{"formula": "Cd2CuP2O8 (001) surface", "sg": "P-1", "case": "6.5 Å thin film", "xc": "hybrid DFT (HSE06)", "magnetic moment per atom [Bohr magnetons per atom]": 0.08}